Simulation summary

WC run on (100)-oriented tetragonal LiBaBi surface (P4/nmm), film thickness 7.5 Å finished: electron affinity = 1.77 eV
PBEsol run on Mg2C3 (C2/m), (010) surface, 14.0 Å film finished: electron affinity = 2.55 eV
WC run on ZnSe (Pmmn), (010) surface, 18.4 Å film finished: electron affinity = 4.15 eV [lab value: ZnSe (F-43m): electron affinity = 4.09 eV (300 K)]
HSE06 run on (001)-oriented monoclinic SrLa2SnO6 surface (P2_1/c), film thickness 9.0 Å finished: electron affinity = 2.48 eV
PBEsol run on RbCdGeAs2 (P-1), (001) surface, 12.2 Å film finished: electron affinity = 3.07 eV
r2SCAN+D3(BJ) run on monoclinic ZrSn4S10 (C2/m), isolated sheet, 2 monolayers finished: electron affinity = 5.68 eV
PBEsol run on SbS2, Bi substituting for S (next to 1 Sb) in a sheet, 1 in 20 (remark: doubtful) finished: electron affinity = 4.39 eV
mBEEF run on (100)-oriented tetragonal GaAl4N2P3 surface (I-4m2), film thickness 5.4 Å finished: electron affinity = 4.78 eV
HSE06 run on (001)-oriented tetragonal TaTi2O6 surface (P4_2/mnm), film thickness 4.5 Å finished: electron affinity = 2.83 eV
HSEsol run on (010)-oriented monoclinic BeHg5Te6 surface (Cm), film thickness 20.2 Å finished: electron affinity = 4.43 eV
r2SCAN run on (110)-oriented tetragonal Pb2SeTe surface (P4/nmm), film thickness 9.4 Å finished: electron affinity = 3.64 eV
vdW-DF3-opt2 run on rhombohedral AsP (R-3m), isolated sheet, 2 monolayers finished: electron affinity = 4.71 eV
HSE06 run on (110)-oriented orthorhombic In2AlAs3 surface (Cmc2_1), film thickness 4.1 Å finished: electron affinity = 3.19 eV
rev-vdW-DF2 run on (001)-oriented monoclinic AuAlS2 surface (C2/c), film thickness 5.8 Å finished: electron affinity = 4.05 eV
HSE06 run on (010)-oriented monoclinic CsRbHOCl surface (Cm), film thickness 8.6 Å finished: electron affinity = 0.78 eV
HSEsol run on (10-10)-oriented rhombohedral BaHfS3 surface (R-3c), film thickness 8.1 Å finished: electron affinity = 3.93 eV
PBEsol+D3 run on CsAgCl2, (001) film, about 11 Å thick finished: electron affinity = 2.34 eV
HISS run on (11-20)-oriented trigonal RbHgTlCl6 surface (P312), film thickness 3.4 Å finished: electron affinity = 3.95 eV
TASK run on P4N6O (Pnnm), (010) surface, 10.3 Å film finished: electron affinity = 3.44 eV
HSEsol run on Ca2MnI6, Te_I in a sheet, 1-in-24 replacement finished: electron affinity = 5.42 eV
r2SCAN run on (11-20)-oriented trigonal RbCdInCl6 surface (P312), film thickness 13.3 Å finished: electron affinity = 3.90 eV
HSEsol run on (010)-oriented orthorhombic Ba2Si surface (Pnma), film thickness 13.2 Å finished: electron affinity = 2.00 eV
PBEsol run on (110)-oriented tetragonal Ga2GeS surface (I-42d), film thickness 15.8 Å finished: electron affinity = 4.06 eV
vdW-DF3-opt1 run on hexagonal MoSeTe (P6_3mc), isolated sheet, 2 monolayers (remark: doubtful) finished: electron affinity = 4.97 eV